{"compound": "2H-WSe₂", "space_group": "P6₃/mmc", "system": "O_Se-v_W complex, 2H polytype, at the measured lattice, charge -2, C1 but nearly Cs symmetry, local vibrational mode: the 3rd highest of 3", "method": "HSE06", "remark": "the ground state's spin is unsure; may lie within the host's longitudinal optical band", "harmonic frequency calculated in the 72-atom host supercell with one k-point [cm-1]": 321}
{"compound": "clean Mo(110)", "system": "band of the antisymmetric W-F stretch of F bonded to Mo and W (2 modes per cell) at the reacting site after the step WF5* → WF4* + F* (earlier: WF6 dissociates at its bond to F), 1.1 nm² cell", "method": "r²SCAN+rVV10", "remark": "such values missed their lab check in r2SCAN+rVV10; other bonds also changed, which the equation doesn't show; the product may have lower forms", "intensity-weighted average harmonic wavenumber [cm-1]": 514}
{"compound": "hydroxylated m-HfO₂(-111) with 2.3 terminal and 2.3 bridging OH groups per nm²", "system": "band of the O-H stretch of hydrogen-bonded OH bonded to two Hf (2 modes per cell) at the reacting site before the step O-H* + Si2Cl6 → O-Si(SiCl3)Cl2* + HCl (SiCl3 = trichlorosilyl), 1.3 nm² cell", "method": "rev-vdW-DF2", "remark": "such values missed their lab check in r2SCAN+rVV10", "intensity-weighted average harmonic wavenumber [cm-1]": 2947}
{"compound": "hydroxylated (0001) surface of α-Al₂O₃ at a bridging OH coverage of 15.3 nm⁻²", "system": "band of the C-H stretch of CH bonded to two C and Ru (the lower in wavenumber of 2 such; 3 modes per cell) at the reacting site after the step Ru(chd)(CO)3 → Ru(chd)(CO)2* + CO (chd = 1,3-cyclohexadiene), 1.4 nm² cell", "method": "PBEsol", "remark": "such values missed their lab check in r2SCAN+rVV10; the product may have lower forms", "intensity-weighted average harmonic wavenumber [cm-1]": 3039}
{"compound": "α-cristobalite SiO2(101) with 4.9 single silanols per nm²", "system": "band of the torsion of OH bonded to Si (mixed with the bend of SiH bonded to two N and O; the lower in wavenumber of 2 such; one mode per cell) at the reacting site after the step Hf-O-H* + SiH(NMe2)3 → Hf-O-SiH(NMe2)2* + HNMe2 (earlier: HfCl4 binds at O-H and loses Cl as HCl, then H2O replaces the grafted group's Cl with OH, releasing HCl (three times)), 1.6 nm² cell", "method": "PBEsol", "remark": "such values missed their lab check in r2SCAN+rVV10; the product may have lower forms", "harmonic frequency ω [cm-1]": 860}
{"compound": "(0001) face of beta-Si₃N₄ carrying 6.0 NH₂ sites and 6.0 NH sites per nm²", "system": "band of the rock of NH2 bonded to Hf (one mode per cell) at the reacting site after the step N-Hf(NH2)(NEtMe)2* + NH3 → N-Hf(NH2)2(NEtMe)* + HNEtMe (earlier: Hf(NEtMe)4 binds at N-H and loses NEtMe as HNEtMe, then NH3 replaces the grafted group's NEtMe with NH2, releasing HNEtMe), 1.5 nm² cell", "method": "rev-vdW-DF2", "remark": "such values missed their lab check in r2SCAN+rVV10; the product may have lower forms; less sure, as it couples to atoms that were held", "harmonic frequency ω [cm-1]": 498}
{"compound": "bare Ru(0001)", "system": "band of the antisymmetric deformation of CH3 bonded to N (the lower in wavenumber of 2 such; 2 modes per cell) at the reacting site after the step Ti(NMe2)4 → Ti(NMe2)3* + NMe2*, 1.0 nm² cell", "method": "rev-vdW-DF2", "remark": "such values missed their lab check in r2SCAN+rVV10; the product may have lower forms", "intensity-weighted average harmonic wavenumber [cm-1]": 1336}
{"compound": "clean Al(111)", "system": "band of the symmetric Mo-O stretch of O bonded to Al and Mo (one mode per cell) at the reacting site after the step MoO2Cl2 → MoO2Cl* + Cl*, 1.1 nm² cell", "method": "PBEsol", "remark": "such values missed their lab check in r2SCAN+rVV10; the product may have lower forms", "harmonic frequency ω [cm-1]": 684}
{"compound": "otherwise hydrogen-saturated 2×1 silicon (001) surface", "system": "band of the Si-Si stretch of SiH3 bonded to Si (mixed with the motion of the slab's own bonds; one mode per cell) at the reacting site after the step Si2H6(g) → SiH3* + SiH3* (at the two atoms of one dimer (bare Si and bare C)), 2.4 nm² cell", "method": "rev-vdW-DF2", "remark": "the product may have lower forms; less sure, as it couples to atoms that were held", "harmonic frequency ω [cm-1]": 438}
{"compound": "a-InGaZnO₄ terminated by OH at an areal density of 6.9 nm⁻²", "system": "band of the symmetric C-H stretch of CH3 bonded to Al (2 modes per cell) at the reacting site before the step O-H* + O-AlMe2* → (O)2AlMe* + CH4 (earlier: AlMe3 monomer binds at O-H and loses Me as CH4), 1.2 nm² cell", "method": "rev-vdW-DF2", "remark": "such values missed their lab check in r2SCAN+rVV10; one small patch, and a learned potential made the glass", "intensity-weighted average harmonic wavenumber [cm-1]": 2902}
{"compound": "bare Ge(100), with buckled dimers (p(2×2))", "system": "band of the skeletal bend at N bonded to two C and Ge (mixed with the Ge-N stretch of N bonded to two C and Ge; motion of the slab's own bonds; one mode per cell) at the reacting site after the step SiMe3(NMe2) → SiMe3* + NMe2*, 1.3 nm² cell", "method": "rev-vdW-DF2", "remark": "the product may have lower forms", "harmonic frequency ω [cm-1]": 335}
{"compound": "ZrSiO4", "space_group": "I41/amd", "system": "N on O's site next to P on Si's site, charge -2, Cs symmetry, local vibrational mode: the 3rd highest of 3, in a phonon gap", "method": "HSE06 at r²SCAN's lattice", "remark": "its lab check passed, but had no case like this", "harmonic frequency ω [cm-1]": 761}
{"compound": "AlN", "system": "Be_Al-C_N complex, charge +4, C1 symmetry, local vibrational mode: the 3rd highest of 3", "method": "r2SCAN", "remark": "less sure, as it changed much in a smaller cell", "harmonic frequency ω [cm-1]": 984, "ω_harm (¹²C → ¹³C at the defect's C) [cm-1]": 981}
{"compound": "clean Rh(111)", "system": "band of the in-plane vibration of H bonded to three Rh (the lower in wavenumber of 2 such; one mode per cell) at the reacting site after the step H2O → OH* + H* (H2O dissociates at a bond to H), 1.0 nm² cell", "method": "PBEsol", "remark": "such values missed their lab check in r2SCAN+rVV10; the product may have lower forms", "harmonic frequency ω [cm-1]": 780}
{"compound": "bare Ir(111)", "system": "band of the antisymmetric Co-C stretch of CH bonded to two C and Co (2 modes per cell) at the reacting site after the step CoCp(CO)2 → Co(C5H5)(CO)* + CO*, 1.0 nm² cell", "method": "r²SCAN+rVV10", "remark": "such values missed their lab check in r2SCAN+rVV10; the product may have lower forms", "intensity-weighted average harmonic wavenumber [cm-1]": 359, "harmonic frequency with H replaced by D [cm-1]": 340}
{"compound": "CdTe", "system": "In_Cd-Hᵢ complex, charge 0, C3v symmetry, local vibrational mode: the 3rd highest of 3, mostly of atoms other than the defect's H, 2-fold degenerate", "method": "HSE06 at r²SCAN's lattice", "remark": "may lie within the host's longitudinal optical band", "harmonic frequency calculated in the 64-atom host supercell with one k-point [cm-1]": 170}
{"compound": "InP", "system": "Mg_In-Hᵢ complex, charge 0, C3v symmetry, local vibrational mode: the 2nd highest of 8, shared by the defect's H and Mg, 2-fold degenerate", "method": "r2SCAN", "remark": "the cell may be too small", "harmonic frequency ω [cm-1]": 420, "harmonic frequency calculated in the 64-atom host supercell with one k-point [cm-1]": 440, "wavenumber ν̃ in the harmonic approximation for ²H on the defect's H site [cm-1]": 409, "ω_harm (²⁶Mg substituted for ²⁴Mg at the defect Mg) [cm-1]": 415}
{"compound": "4H-SiC", "space_group": "P63mc", "system": "C on Si's site next to vanadium (V, which isn't a vacancy) on Si's site, 4H polytype, charge -1, C1 symmetry, local vibrational mode: the highest of 5 found about its light atoms, mostly of atoms other than the defect's C, in a phonon gap", "method": "r2SCAN", "remark": "its lab check passed, but had no case like this; the defect has a further local mode, which wasn't calculated", "harmonic frequency ω [cm-1]": 708, "harmonic frequency calculated in the 96-atom host supercell with one k-point [cm-1]": 709, "ω_harm (¹²C → ¹³C at the defect's C) [cm-1]": 707}
{"compound": "HfZrO4", "space_group": "Pc", "system": "La on Hf's site next to N on O's site, polar orthorhombic phase, Hf and Zr in alternate (001) planes, charge 0, at a 4-fold site of O, C1 symmetry, local vibrational mode: the only one, mainly a stretch of O-N", "method": "RPBE at r²SCAN's lattice", "remark": "its lab check passed, but had no case like this; may lie within the host's longitudinal optical band", "harmonic frequency ω [cm-1]": 793}
{"compound": "cubic diamond (C)", "system": "Cᵢ-Cᵢ complex, charge 0, C1 symmetry, local vibrational mode: the 4th highest of 5 found about its light atoms, mainly a stretch of C-C", "method": "r2SCAN", "remark": "the defect has a further local mode, which wasn't calculated", "harmonic frequency ω [cm-1]": 1667, "harmonic wavenumber for ¹²C → ¹³C isotopic substitution at both C sites of the defect [cm-1]": 1636, "harmonic wavenumber for ¹²C → ¹³C substitution at a site 1.38 Å from the C atom of the defect [cm-1]": 1638}
{"compound": "ZnO", "system": "N_O-S_O complex, charge -1, C1 symmetry, local vibrational mode: the highest of 4", "method": "r2SCAN", "remark": "its lab check passed, but had no case like this", "harmonic frequency ω [cm-1]": 668, "harmonic vibrational frequency with the defect's ¹⁴N replaced by ¹⁵N [cm-1]": 649}
{"compound": "GaN(0001) with three OH and one H₂O per four surface Ga atoms (one adsorbate on each)", "system": "band of the Ga-O stretch of OH bonded to Ga (mixed with the torsion of OH bonded to Ga; 10 modes per cell), 1.0 nm² cell", "method": "r²SCAN+rVV10", "remark": "the slab has an unscreened polarization field", "intensity-weighted average harmonic wavenumber [cm-1]": 600, "harmonic frequency with H replaced by D [cm-1]": 561}
{"compound": "monoclinic ZrO₂", "space_group": "P2₁/c", "system": "C_O-Nb_Zr complex, charge +3, at a 3-fold site of O, C1 symmetry, local vibrational mode: the only one", "method": "PBEsol at r²SCAN's lattice", "remark": "its lab check passed, but had no case like this", "harmonic frequency ω [cm-1]": 911}